Simulation summary

At the HSE12s level, YZnRhGe2 (I-4m2) shows a calculated band gap of 0.00 eV.
According to SG4, GaNbO4 (P2/c) has a calculated band gap of 3.16 eV.
At the HSE level, a (010)-oriented Cu3 Ni2 Pt1 surface (#8) (7.8 Å film) shows a calculated band gap of 0.00 eV.
At the HSEsol level, the (110) surface of Ba2Zr3O8 (C2/m) (5.7 Å film) shows a calculated band gap of 4.76 eV.
At the HISS level, a (11-20)-oriented C1 F2 N2 Sr2 surface (#164) (10.0 Å film) shows a calculated band gap of 4.20 eV.
According to HISS, PH4Br (P4/nmm) has a calculated band gap of 5.85 eV.
At the HISS level, a (010)-oriented Br3 Cs1 K2 surface (#71) (13.7 Å film) shows a calculated band gap of 5.87 eV.
According to r²SCAN, the (010) surface of K2HSBr (P21/m) (12.0 Å film) has a calculated band gap of 3.69 eV.